Formula; Symmetry; Case; Functional; Result
Re₃B; R3̄c, rhombohedral; -; r2SCAN meta-GGA; magnetization M 0.00 μB per atom
HfZrO4; P21; temperature: 300; Boltzmann equation in r2SCAN; "lattice thermal conductivity (κ_xx + κ_yy + κ_zz)/3 at room temperature in r2SCAN 8.6 W/m·K; smallest principal value of the lattice thermal conductivity tensor at room temperature from the Boltzmann transport equation with r²SCAN 7.77 W/m·K; κ_L anisotropy (max/min) at room temperature from the r²SCAN phonon BTE 1.27; mean fractional phonon linewidth ⟨Γ/ω⟩ at room temperature from r²SCAN 1.8 %; fractional contribution of intermode tunnelling to κ_ph at room temperature from the phonon Boltzmann equation in r2SCAN 4.76 %"